Simulation summary

formula & space group & system & method & remark & result \\
\hline
NiZnS4 & P21/c & (010) surface, 11.4 Å film & DFT (r2SCAN) & - & average nearest-neighbour interatomic distance 2.166 Å; film thickness (nucleus to nucleus) 9.983 Å; min. internuclear distance 2.043 Å \\
MgZnSiO4 & Imma & Au substituting for Mg, 1 in 4 & DFT-PBEsol & - & cell parameter a 5.609 Å; unit-cell parameter b 5.766 Å; unit cell dimension c 8.736 Å; avg. dopant–NN distance (4 neighbors) 2.232 Å; relative change in volume per atom 2.256 % \\
trigonal Ga₂In₂SSe₃ & P3m1 & Cl-for-S substitution (ClS), 1/4 substitution & PBE+D3 & doubtful: the moment doesn't fit the electron count, so bands are partly filled on this k-mesh & net magnetic moment of the simulation cell (spin only) 0.556 μ_B; maximum site-projected spin moment 0.042 μ_B \\
orthorhombic MoTa & Cmmm & - & r2SCAN+SOC & - & density of states within about 0.4 eV of the Fermi energy 0.680 states/eV per atom \\
monoclinic PtHfSe₂Te₂ & Pm & two-dimensional (2D) nanosheet, 1-layer & PBE+D3(BJ) & - & calculated E_gap 0.00 eV \\
cubic Pb₃HgS₄ & Pm-3m & - & DFT-PBEsol & - & density 8.090 g/cm3; average nearest-neighbour interatomic distance 2.900 Å; cell parameter a 5.800 Å; mean separation ⟨d⟩ between lead and its 6 closest neighbors 2.900 Å; mean separation ⟨d⟩ between mercury and its 6 closest neighbors 2.900 Å \\
Heusler AlRu₂Nb & - & Hg-for-Al substitution (HgAl), 1/8 substitution & DFT-PBEsol & - & substitution energy 2.73 eV \\
trigonal Al₂GaSb₃(11-20) slab & P3m1 & slab thickness = 4.4 Å & DFT-PBE & - & calculated Eg (direct) 1.380 eV \\
orthorhombic IrTiO₄(1 0 0) slab & Cmmm & slab thickness = 6.4 Å & DFT-PBEsol & - & surface energy per unit area 1.27 J/m^2 \\
monoclinic VLi₂O₂F(1 0 0) slab & C2/m & slab thickness = 8.8 Å & r2SCAN+D3(BJ) & - & E_vac − EF 3.00 eV \\
TaVO4 & Cmmm & (010) surface, 6.7 Å film & DFT-PBE & - & net spin moment 0.33 Bohr magnetons per atom \\
hexagonal CdSc₃(0001) slab & P6₃/mmc & slab thickness = 13.0 Å & DFT-PBE & - & surface energy per unit area 1.17 J/m^2 \\
ZrTaC2 & P4/mmm & neutral O interstitial, under -1.6% of biaxial strain in the (001) plane, 32-atom cell, from the pure elements & SevenNet-0 (machine-learned potential) & - & formation energy 0.45 eV \\
trigonal FeCrTe₂(11-20) slab & P-3m1 & slab thickness = 4.0 Å & DFT-PBEsol & - & density of states within about 0.2 eV of the Fermi energy 1.318 states/eV per atom; near-EF spin polarization -29.40 %; maximum site-projected spin moment 2.788 μ_B \\
rock-salt SrS & Fm-3m & (110) surface, 12.9 Å film & PBE+D3(BJ) & - & valence band maximum below the vacuum level 4.11 eV \\
monoclinic Al₅In₂(1 0 0) slab & C2/m & slab thickness = 8.9 Å & PET-OMat-S (machine-learned potential) & - & surface energy per unit area 0.72 J/m^2 \\
orthorhombic Cd₂Zn₂Se₂STe & Pmm2 & - & PBEsol+D3(BJ) & doubtful: it includes the strain energy of another functional's geometry & ΔEf -0.49 eV per atom \\
tetragonal TiZr₂HfO₈ & P-42m & - & hybrid DFT (HSE06) & - & calculated largest spacing between adjacent energy levels near the Fermi level 5.087 eV; calculated energy gap between occupied and unoccupied states 5.087 eV \\
hexagonal WS₂ & P6₃/mmc & - & rVV10 & - & me* 0.55 m₀ \\
orthorhombic AlGa₂N₃(0 1 0) slab & Imm2 & slab thickness = 18.9 Å & PBE+D3(BJ) & - & CBM depth below vacuum 3.65 eV \\
CoNi2Si6 & I4/mmm & (100) surface, 7.6 Å film & PET-OMAD-S (machine-learned potential) & - & surface energy per unit area 1.60 J/m^2 \\
B2S2Te & P-3m1 & sheet, 3 layers & PBE+D3(BJ) & - & cleavage energy Ecl 0.48 J/m^2 \\
Cd3SSe2 & I-4m2 & (100) surface, 4.3 Å film & DFT (r2SCAN) & - & calculated Eg (direct) 2.287 eV \\
trigonal CdTe & P3m1 & - & DFT-PBEsol & - & cell parameter a 4.585 Å; unit cell dimension c 7.519 Å \\
γ-CuTi-type AgTi(1 0 0) slab & - & slab thickness = 4.3 Å & DFT-PBEsol & - & surface energy per unit area 1.87 J/m^2 \\
rhombohedral Ca₂NF(11-20) slab & R-3m & slab thickness = 5.3 Å & HSE06@PBE & - & calculated Eg (direct) 1.337 eV \\
monoclinic VHf₅C₂N₄ & Cm & Zr-for-Hf substitution (Zr(Hf)) (site 3 of 5), 1/15 substitution & DFT (r2SCAN) & - & density of states within about 0.4 eV of the Fermi energy 0.230 states/eV per atom; near-EF spin polarization 10.53 %; net magnetic moment of the simulation cell (spin only) 5.149 μ_B; maximum site-projected spin moment 1.521 μ_B \\
Ru3IrO8 & P2/m & - & DFT-PBEsol & - & atomic volume 10.4 Å^3/atom \\
trigonal Zn₂Hg₂S₃Se & P3m1 & - & PET-MAD-S 1.6 (machine-learned potential) & - & elastic constant C44 17.30 GPa; Poisson's ratio (Voigt–Reuss–Hill average) 0.351; longitudinal sound speed in the polycrystalline material 3.728 km/s; S-wave velocity of the polycrystalline material 1.788 km/s; Debye temperature ΘD from the average sound velocity 208.8 K \\
Hf5NbC6 & C2/m & - & DFT-PBE & - & density of states within about 0.4 eV of the Fermi energy 0.188 states/eV per atom \\
orthorhombic ordered Mg₀.₂Zn₀.₈S(1 0 0) slab & Imm2 & slab thickness = 5.7 Å & DFT (r2SCAN) & - & average nearest-neighbour interatomic distance 2.287 Å; film thickness (nucleus to nucleus) 4.141 Å; min. internuclear distance 2.247 Å \\
trigonal AlGa₃In₂N₆ & P3m1 & Cd-for-Ga substitution (CdGa) (site 2 of 3), 8.33% Cd-doped & revPBE & - & calculated largest spacing between adjacent energy levels near the Fermi level 0.818 eV; calculated energy gap between occupied and unoccupied states 0.000 eV \\